First-principles data

Crystal & Symmetry & Case & Functional & Remark & Result \\
\hline
wurtzite AlN & #186 & Si–Zr defect pair (Si_Al–Zr_Al), charge 0, C1 symmetry & HSE06 at r2SCAN's lattice & - & smallest bond length r(Si–N) at the defect centre 1.706 angstrom \\
clean Ir(111) & - & Si atom (in a molecule with no bond to the surface; bonded to N and 3 C; one of 2 alike) of intact adsorbed SiMe3(NHSiMe3), coverage 0.98 per nm² & r2SCAN+rVV10 & at best metastable, as a reacted form is lower & d(Si–N) 1.74 angstrom; d(Si–C) 1.87 angstrom; z − z(top heavy atom of the adsorbate-free surface) 4.2 angstrom \\